First-principles data

Q: What does r²SCAN give for the V_Ta–F complex in Ta$_4$N$_5$ (I4/m) (F adjacent to 2 Ta and 3 N)?
A: The lowest of the three local vibrational mode energies of F (host atoms fixed) is 34 meV, the second-lowest of the three local vibrational mode energies of F (host atoms fixed) is 59 meV and the energy of the highest of the three local vibrational modes of F in a frozen host lattice is 65 meV.